Computed values

According to r2SCAN, LiPt3B (space group #189) has a width of the hyperbolic range of photon energy of 0.00 eV, a chroma C* of 2, a lightness L* of 79, a redness a* of 2, a yellowness b* of -1 and a least plasma energy over polarisations of 3.71 eV.
According to r2SCAN, Ni3Si5P (space group #156) has a width of the hyperbolic range of photon energy of 0.00 eV, a chroma C* of 9, a lightness L* of 74, a redness a* of -2, a yellowness b* of -9 and a least plasma energy over polarisations of 4.29 eV.